Simulation summary

crystal & symmetry & system & functional & remark & result \\
\hline
ferroelectric orthorhombic HfO$_2$ & - & Sr$_\text{Hf}$-V$_\text{O}$ & HSE06 hybrid DFT & the host may rearrange around Sr_Hf–v_O(+2); shallow levels aren't counted & highest stable charge state q$_{max}$ 2 e \\
Bi3InO6 & R-3 & Pb on Bi's site & HSE06 hybrid DFT & - & ε(-1/+1) − E$_v$ 1.06 eV; E$_c$ − ε(-1/+1) 2.32 eV \\
BaIrB & No. 129 & - & r²SCAN+rVV10 & - & E$_{exf}$ per unit area 43.9 meV Å⁻²; energy per atom required to isolate a layer from the bulk 113 meV/atom; monolayer DOS at E$_F$ 0.38 per eV per atom; single-layer work function Φ 2.75 eV; geometric thickness of one layer (without vdW radii) 5.40 Å \\
K$_4$GeSe$_4$ & No. 218 & point defect As$_\text{Se}$, atomic position 24i: 0.1, 0.35, 0.61 & r²SCAN+rVV10 with HSE06 band edges & - & number of unpaired spins in charge state +2 1; number of unpaired spins in charge state +1 0.00; number of unpaired spins in charge state 0 1; number of unpaired spins in charge state -1 0.00 \\
Y3Ge4 & Cmcm & (100) surface, ending in Y3Ge4 over Y3Ge4 & r2SCAN meta-GGA & - & γ$_{surf}$ 1.26 J/m2 \\
CdS & No. 186 & point defect S$_\text{i}$ & r²SCAN+rVV10 with HSE06 band edges & - & ε(+1/+2) − E$_v$ 0.24 eV; E$_c$ − ε(+1/+2) 1.95 eV; ε(0/+1) − E$_v$ 0.54 eV; E$_c$ − ε(0/+1) 1.64 eV \\
Cu2HgSnSeS3 & Cm & V_Sn defect, growth conditions most conducive to defect formation & r²SCAN with HSE06 band edges & further charges may be stable & formation energy (charge +1, Fermi level at VBM) 2.50 eV; formation energy (charge 0, Fermi level at VBM) 3.12 eV; formation energy (charge -2, Fermi level at VBM) 4.32 eV; formation energy (charge -3, Fermi level at VBM) 5.45 eV; formation energy (charge -4, Fermi level at VBM) 6.16 eV \\
Cd$_2$GeP$_4$(100) surface & No. 62 & top layer Cd$_2$GeP$_2$, then 2 P & r2SCAN meta-GGA & - & vacuum work function 5.02 eV \\
GaAlSb$_2$(100) surface & No. 115 & top layer GaSb, then AlSb and, on the other side, top layer AlSb, then GaSb & r²SCAN+rVV10 & - & average surface energy of the two slab faces 0.73 J/m2; mean direction-averaged surface stress (tensile positive) 0.5 N/m \\
Zn$_2$Si$_2$As$_3$P & No. 5 & point defect Co$_\text{Zn}$ & r²SCAN with HSE06 band edges & - & ε(-1/0) − E$_v$ 1.17 eV; E$_c$ − ε(-1/0) 0.62 eV \\
δ-HfN(111) surface & - & top layer N, then Hf and, on the other side, top layer Hf, then N & r2SCAN meta-GGA & - & average surface energy of the two slab faces 2.61 J/m2; mean direction-averaged surface stress (tensile positive) -2.1 N/m \\
MgHg$_2$Cd$_2$Te$_5$(001) surface & No. 119 & top layer half a layer of Hg, then Te and Hg, from the bulk band edges & HSE06 hybrid DFT & - & electron affinity χ 4.28 eV \\
beta-Si$_3$N$_4$ & - & Mg$_\text{Si}$-V$_\text{N}$ & HSE06 hybrid DFT & shallow levels aren't counted & highest stable charge state q$_{max}$ 1 e; min. stable charge state -3 e \\
TlPO4 & Cmcm & neutral O vacancy, site 8f at 0 0.26 0.07, O-rich & r2SCAN meta-GGA & - & formation energy before relaxation 4.06 eV; Δμ$_{tot}$ 0.0 Bohr magnetons \\
monoclinic ZrO2 & P21/c & Nb on Zr's site next to Sr on Zr's site & PBE0 & - & binding energy of the complex (Nb$_\text{Zr}^{•}$ + Sr$_\text{Zr}$′′ -> (Nb$_\text{Zr}$-Sr$_\text{Zr}$)′, isolated defects minus complex) 0.58 eV; binding energy of the complex (Nb$_\text{Zr}^{×}$ + Sr$_\text{Zr}$′′ -> (Nb$_\text{Zr}$-Sr$_\text{Zr}$)′′, isolated defects minus complex) 0.16 eV; binding energy of the complex (Nb$_\text{Zr}$′ + Sr$_\text{Zr}$′′ -> (Nb$_\text{Zr}$-Sr$_\text{Zr}$)′′′, isolated defects minus complex) -0.26 eV \\
CuSCN & P63mc & Cl on S's site & HSE06 hybrid DFT & - & ε(-1/0) − E$_v$ 1.06 eV; E$_c$ − ε(-1/0) 2.14 eV \\
AgCd$_3$Br$_8$ & No. 12 & - & HSE06 hybrid DFT & - & theoretical energy band gap of an isolated layer 0.78 eV \\
Bi$_{14}$MoO$_{24}$(1$\bar{1}$1) surface & No. 1 & top layer BiO, then Bi$_2$O$_2$, from the bulk band edges & r2SCAN meta-GGA & - & valence band maximum below the vacuum level 5.41 eV \\
SrZr(PO$_4$)$_2$ & No. 2 & point defect Zr$_\text{i}$ & HSE06 hybrid DFT & - & ε(+3/+4) − E$_v$ 3.08 eV; E$_c$ − ε(+3/+4) 3.02 eV; ε(+2/+3) − E$_v$ 3.92 eV; E$_c$ − ε(+2/+3) 2.18 eV; ε(+1/+2) − E$_v$ 4.23 eV; E$_c$ − ε(+1/+2) 1.87 eV \\
Ga$_2$V$_3$O$_8$(021) surface & No. 64 & top layer 2 Ga, then 6 O & r2SCAN meta-GGA & - & vacuum work function 5.24 eV \\
C$_2$H$_7$GdO$_8$S(01$\bar{1}$) surface & No. 2 & top layer O, then H, from the bulk band edges & r²SCAN+rVV10 & - & valence band maximum below the vacuum level 7.62 eV \\
MgP$_2$O$_6$ & No. 15 & point defect V$_\text{Mg}$, Wyckoff position 4c at (0.25, 0.25, 0) & HSE06 hybrid DFT & - & ε(-2/-1) − E$_v$ 1.88 eV; E$_c$ − ε(-2/-1) 5.86 eV \\
Ca$_3$Pd$_7$Si$_4$(112) surface & No. 12 & top layer PdSi$_2$, then Pd & r2SCAN meta-GGA & - & γ$_{surf}$ 1.09 J/m2 \\
NdPS & Pnma & (001) surface, ending in S over S and Nd, from the bulk band edges & r2SCAN meta-GGA & 4f levels left out & electron affinity χ 4.99 eV \\
Er$_2$O$_2$Se(10$\bar{1}$0) surface & No. 164 & top layer half a layer of Se, then ErO, from the bulk band edges & r2SCAN meta-GGA & 4f levels left out & electron affinity χ 3.30 eV \\
HfZrO$_4$ & No. 7 & Ga$_\text{Hf}$-Mg$_\text{Hf}$, ordered arrangement of the alloy atoms & r2SCAN meta-GGA & some electrons of Ga_Hf–Mg_Hf(-5) may be the host's own; Ga_Hf–Mg_Hf(-5) may not be converged; the host may rearrange around Ga_Hf–Mg_Hf(-5) & ε(-5/-3) − E$_v$ 4.74 eV \\
K3Al2As3 & P21/m & self-trapped hole & r²SCAN+rVV10 & no self-trapped carrier was found & self-trapping energy 0.00 eV \\
Mg6Ir & Cmcm & (001) surface, ending in half a plane of Mg over Mg & r2SCAN meta-GGA & - & surface relaxation Δz of the outer Mg atoms (relative to the slab center, outward positive) -0.08 Å \\
AgMg$_2$AlSe$_4$ & No. 121 & point defect V$_\text{Mg}$ & r²SCAN+rVV10 with HSE06 band edges & further charges may be stable & 300 K emission peak width (FWHM) for capture of a CBM electron by the -1 charge state 0.34 eV \\
Pb2UTeO8 & P21/c & (010) surface, ending in O over Pb, from the bulk band edges & r2SCAN meta-GGA & - & electron affinity χ 4.17 eV \\
Ba$_3$In$_2$O$_6$ & No. 139 & point defect V$_\text{In}$, Δμ at the growth limit of lowest defect ΔH$_f$ & r²SCAN with HSE06 band edges & - & formation energy (charge +1, Fermi level at VBM) 2.81 eV; formation energy (charge 0, Fermi level at VBM) 3.61 eV; formation energy (charge -2, Fermi level at VBM) 5.39 eV; formation energy (charge -3, Fermi level at VBM) 6.76 eV \\
SbAsSe$_3$ & No. 62 & point defect F$_\text{Se}$, 4c position, (x, y, z) = (0.17, 0.25, 0.97), growth chemical potentials minimizing the defect's E$_{form}$ & r²SCAN+rVV10 with HSE06 band edges & - & formation energy (charge +1, Fermi level at VBM) 0.07 eV; formation energy (charge -1, Fermi level at VBM) 1.65 eV \\